Simulation summary

At the rev-vdW-DF2 level, the band of the symmetric C-H stretch of CH3 bonded to N (the lower in wavenumber of 2 such; 3 modes per cell) at the reacting site after the step Hf(NEtMe)4 → Hf(NEtMe)3* + NEtMe* on bare p(2x2) Si(100) slab with buckled Si–Si dimers (simulation cell of 1.2 nm²) (remark: not checked against measurements; the product may have lower forms) shows an infrared intensity per cell for polarization perpendicular to the surface of 41 km/mol.

At the GGA-PBEsol level, the band of the N-H stretch of weakly hydrogen-bonded NH bonded to two Si (2 modes per cell) at the reacting site before the step N-H* + MoCl5 → N-MoCl4* + HCl on β-Si3N4(0001) covered with NH2 (6.0 nm⁻²) and NH (6.0 nm⁻²) (simulation cell of 1.5 nm²) (remark: not checked against measurements; rough, from few k-points) shows an IIR per cell (in-plane, x + y) of 880 km/mol.